Computed values

When ScMoC2 (space group No. 194) is calculated with DFT-r2SCAN, the heat of formation is -0.46 eV per atom.
We ran DFT-r2SCAN on Zr3Pd3Sb4 (space group No. 220) and found that its heat of formation is -0.76 eV per atom.